r²SCAN+rVV10 predicts that substitutional gold on the palladium site in MnFe5PtPd (Amm2) (1 in 4) has a density of states within about 0.4 eV of the Fermi level of 0.633 states/eV per atom, a spin polarisation near the Fermi level of -55.18 %, a net spin moment of the cell of 76.53 μB and a largest spin moment on one atom of 3.823 μB.